DFT results

| formula | space group | case | method | remark | surface energy [J/m²] |
|---|---|---|---|---|---|
| CrMoAs₂(010) surface | Pmc2₁ | 18.7 Å thick layer | SevenNet-0 (machine-learned potential) | - | 1.9 |
| Ru₂RhCoAl₄(112̄0) surface | R3m | 8.3 Å thick layer | r2SCAN-L | doubtful: it includes the strain energy of another functional's geometry | 2.3 |
| Pt₈Ag(101̄0) surface | P3̄1m | 8.3 Å thick layer | PBEsol | - | 2.4 |
| ScZr₂Bi(001) surface | Cmcm | 6.4 Å thick layer | PET-OMAD-S (machine-learned potential) | - | 1.4 |
| CdSn₄Te₅(100) surface | I4/m | 14.8 Å thick layer | PBEsol | - | 0.3 |
| Pt2PdNi3 | P3m1 | (11-20) surface, 5.3 Å film | PET-OMat-S (machine-learned potential) | - | 2.0 |
| SnPtO4 | Cmmm | (100) surface, 16.3 Å film | rSCAN | doubtful: it includes the strain energy of another functional's geometry | 1.7 |
| SrCaAuN(110) surface | Cmcm | 10.8 Å thick layer | PBEsol | - | 1.0 |